First-principles data

An O atom (neighbours Zn at 2.01 Å (which has 4 O), Zn at 2.03 Å (4 O), Zn at 2.06 Å (5 O), In at 2.24 Å (4 O), Zn at 2.29 Å (5 O); 3.38 Å from the defect) at an O vacancy (charge +1; the missing O was bonded to 2 In and 2 Zn; nearest metals In at 1.8 Å, Zn at 2.3 Å, In at 2.6 Å, Zn at 3.2 Å and Zn at 3.3 Å) in In-Zn-O in the amorphous phase (In:Zn at. ratio 1:3) was studied in HSE06 on r2SCAN geometries (remark: not checked against measurements; a learned potential made the glass; it may ionize in a larger cell; this form is never the stable one in HSE06), where its isotropic ¹⁷O hyperfine coupling equals -41.6 MHz, its principal ¹⁷O hyperfine value (smallest in size) equals -34.3 MHz, its principal ¹⁷O hyperfine value (middle in size) equals -34.4 MHz and its principal ¹⁷O hyperfine value (largest in size) equals -56.1 MHz.
Within HSE06 on r2SCAN+rVV10 geometries, nonstoichiometric wurtzite-type ZnO in which 4.17% of the oxygen positions are left empty and uncompensated (unstrained Zn₄₈O₄₆ supercell) (remark: this method missed its lab check) is found to have a calculated band gap (counting any defect levels) of 2.78 eV.
Within LC-ωPBE-D3(BJ)/SMD//B3LYP-D4, hydrolytic cleavage of the tantalum–oxygen bond of the Ta₂O₅ model compound TaO(OH)₂-OTaO(OH)₂ facilitated by aqueous NH₃ (3 more waters included explicitly, 1 mol dm⁻³ etchant, proceeds by hydrolysis) (remark: this method missed its lab check; in ωB97M-V/SMD it lies below a neighboring minimum, so is no barrier from that side; includes the metal's uptake of water; the metal may hold too few waters; forms with a further bridge, which can be much lower, were left out) is found to have a Gibbs energy of the transition state relative to the separated reactants (Ta-O breaks, 25 °C) of -32.7 kJ/mol.
An H atom (neighbours Zn at 1.65 Å (which has 4 O), In at 1.88 Å (5 O); nearest O at 2.69 and 2.76 Å) at interstitial H (charge -1; as H on metal; nearest metals Zn at 1.6 Å, In at 1.9 Å, Zn at 2.9 Å, In at 3.1 Å and Ga at 3.2 Å) in amorphous InGaZnO4 (cooled at 270 K/ps) was studied in LAK on r2SCAN geometries (remark: such values missed their lab check, which had only other elements; a learned potential made the glass; usually not the lowest form at this charge), where its quadrupole coupling C_Q of ²H equals 0.085 MHz and its field-gradient asymmetry η equals 0.04.
Within r2SCAN-D4//ωB97X-D3(BJ), the gas-phase dissociative electron attachment e⁻ + B(OMe) → B⁻ + OCH3 (remark: not checked against measurements) is found to have a thermochemical threshold energy at 0 K of 5.47 eV.
Within PBEsol on r2SCAN geometries, Al_i in amorphous Al₂SiO₅ (charge state +3, averaged over cells) (remark: not checked against measurements; a learned potential made the glass; a lower path may be missing) is found to have a barrier to migrate 10 Å from its lowest site of 2.85 eV.
Within r2SCAN+rVV10, an O atom (in C3H6O; bonded to C, and to Si of the surface) of reacted acetone (inserted into a surface Si-O bond) on dehydrated a-SiO₂ (strained, exposed Si sites, 1.4 free OH nm⁻²) (coverage 0.69 × 10¹⁴ cm⁻²) (remark: one small patch, and a learned potential made the glass; the surface is metastable, as it has a lower form; other products may be lower) is found to have a bond length O-C of 1.44 Å, a bond length O-Si (to the surface) of 1.62 Å and a height above the adsorbate-free surface's top heavy atom of -1.8 Å.
Within RPBE on rescaled r2SCAN geometries, a self-supporting film (orientation (100), thickness 1.07 nm) of cubic Cu (copper) (Fm-3m, No. 225) (slab of 6 atomic layers, ordered F adlayer (7.8 atoms/nm²) on the top surface, 300 K, transport along [011]) (remark: not checked against measurements) is found to have a ballistic conductance per width (Fermi level shifted by -0.2 eV) of 9.78 G₀/nm, a ballistic conductance per width (Fermi level shifted by -0.1 eV) of 7.89 G₀/nm, a ballistic conductance per width (Fermi level shifted by +0.1 eV) of 10.5 G₀/nm and a ballistic conductance per width (Fermi level shifted by +0.2 eV) of 12.4 G₀/nm.
Within CCSD(T)//ωB97X-D3(BJ), GeH(C₂H₄)⁻ formation by electron attachment to gas-phase GeH₂(C₂H₄) with loss of a neutral hydrogen atom (remark: not checked against measurements) is found to have a thermochemical threshold energy at 0 K of 1.29 eV.
Within B3LYP-D4/C-PCM, the fourth transition state in the aqueous cleavage of the In-O bond of In(OH)2(H2O)-OIn(OH)2(H2O) (a cluster model of In2O3) by H3PO4 (3 further explicit waters, etchant at 1 mol/L, a path on which the metal first binds the new group; at this point: In-O breaks) is found to have a In-O distance (bond to the leaving group) of 2.958 Å and a magnitude of the imaginary frequency of 105 cm-1.
ClF₃ adsorbate on the clean (110) surface of molybdenum (coverage 0.89 per nm², reacted: split into Cl (on Mo) and 3 × F (on Mo), 3 Cl-F bonds opened) was studied in rev-vdW-DF2, where its shortest bond from adsorbate Cl to surface Mo equals 2.49 Å.
Within rev-vdW-DF2, BHF/Rh(211) (remark: this method missed its lab check; some starts fell apart, so it may be short-lived) is found to have a formation energy (against BH3(g), HF(g) and H2(g)) of -2.44 eV.